Calculated properties

monoclinic CaSc2Cu9 (C2/m), neutral Sc antisite on the Cu site (Sc_Cu) (site 3 of 3), supercell size: 36 atoms by DFT-LDA (remark: doubtful: the k-mesh, or the interpolation on it, may be too coarse) -> D(E) averaged from about 0.4 eV below to about 0.4 eV above EF 0.645 states/eV per atom